crystal; space group; case; method; result
HfTi2Sb; No. 63; -; G₀W₀@r²SCAN; "hot-electron lifetime at 2 eV (G0W0) 6.8 fs; hot-electron inelastic mean free path at 2 eV calculated with G0W0 1.2 nm; hot-electron inelastic mean free path at 5 eV calculated with G0W0 0.4 nm; G0W0 quasiparticle lifetime of holes 2 eV below the Fermi level 3.7 fs; hot-hole inelastic mean free path λh at 2 eV from one-shot GW 0.6 nm"
BaCa2Ge4; No. 71; -; r²SCAN, with independent particles; "extinction coefficient κ of the film at a wavelength of 365 nm 2.25; n (film, λ = 365 nm) 2.82"
ScZrRu2; No. 225; -; isotropic Eliashberg theory in PBEsol; isotropic Eliashberg Tc 0.0 K
UIrSi; No. 62; -; DFT (r2SCAN); "D_calc 13.84 g/cm³; energy above the convex hull of competing phases 10 meV/atom; cohesive energy per atom 6.60 eV atom⁻¹; D(EF) 0.45 per eV per atom"
antiperovskite Mg3AsN; -; -; DFT (r2SCAN); incompressibility 95 GPa
Sc3VO6; No. 206; -; r²SCAN+U; cell volume per atom 12 Å³/atom
CaGeTe2; No. 6; -; DFT (r2SCAN); r2SCAN electronic dielectric constant 12.64
InAl3Sb4; No. 215; -; r²SCAN+rVV10; "rigidity modulus 29 GPa; Young's modulus 74 GPa"
thallium tungstate; No. 164; -; hybrid DFT (HSE06); computed Eg 4.0 eV
GdMgSn; No. 139; -; r²SCAN, with independent particles; "extinction coefficient κ of the film at a wavelength of 365 nm 2.43; n (film, λ = 365 nm) 2.76"
LiNb2B6; P6/mmm; (11-21) surface; r²SCAN+rVV10; surface energy per unit area 3.0 J/m²
Ba2Sr3Pd; No. 63; -; DFT (PBEsol); cell volume per atom 45 Å³/atom